Calculations on Te in place of Si at the interface of C54-TiSi2(010) on Si(001) (1.35×10¹⁴ per cm²) with HSE06 (remark: a nearly equal site gives another shift; an idealized interface; the same calculation in r2SCAN failed its lab check) yield an electron Schottky barrier height of 0.36 eV and a Schottky barrier height for holes of 0.79 eV.
With r2SCAN+rVV10 with HSE06 band edges, we obtain for P4/mmm NbRu(101) on Pnma MgB4(101) (remark: this method failed a lab check: a barrier's change between two metals on one substrate) an electron barrier height of 0.43 eV and a hole barrier height of 0.24 eV.
Calculations on tetragonal zirconia-type HfO₂(101) covered by Re(0001) with r2SCAN+rVV10 with HSE06 band edges yield an electron barrier height of 2.32 eV.
With r2SCAN with HSE06 band edges, we obtain for the AlGaAs₂(001)/Ca₅Si₃ interface (remark: this method failed its lab check) an electron barrier height of 0.73 eV and a hole barrier height of 1.00 eV.